Computed values

* YPd5P (P4/mmm), (112) surface: r2SCAN surface formation energy 1.33 J m-2
* NbRh (111) surface (P2/m): r2SCAN surface formation energy 2.22 J m-2
* MnV$_{2}$O$_{5}$ (011) surface (Cmcm): r²SCAN+U surface formation energy 0.75 J m-2
* Cs$_{4}$BaI$_{6}$ (01-12) surface (R-3c): r²SCAN+rVV10 surface formation energy 0.21 J m-2